Computed values

Task: estimate the DFT (r2SCAN) result for a sheet of indium monoselenide (InSe) (two layers, turned 180°, Se over In).
Answer: computed smallest valence-to-conduction band gap at the same k-point 1.505 eV

Task: estimate the DFT (LDA) result for a sheet of molybdenum(IV) sulfide (MoS₂) (two layers, parallel, S over a hollow).
Answer: computed smallest valence-to-conduction band gap at the same k-point 1.754 eV

Q: What does HSE06+D3(BJ) give for a sheet of tin(IV) sulfide (SnS₂) (two layers, turned 180°, S over S)?
A: The computed smallest valence-to-conduction band gap at the same k-point is 2.591 eV.

Task: estimate the hybrid DFT (HSE06) result for a sheet of molybdenum ditelluride (MoTe₂) (two layers, turned 180°, Te over a hollow).
Answer: computed smallest valence-to-conduction band gap at the same k-point 1.607 eV